First-principles data

- C52H46O4 (P-1): PET-MAD-S 1.6+D3(BJ) (machine-learned potential) (remark: doubtful: the cell isn't fully relaxed) minimum optical phonon frequency ω_min at the Γ point (imaginary modes negative) 34.18 cm^-1
- BaSn (R-3m): mBEEF ΔEf -0.36 eV/atom